Compound & Space group & Theory & Volume [Å3/atom] \\
\hline
GaAlP$_{2}$ & Pmn2$_{1}$, no. 31 & PBE & 20.9 \\
InGaPAs & R3m, no. 160 & PET-MAD-S 1.6 (machine-learned potential) & 24.3 \\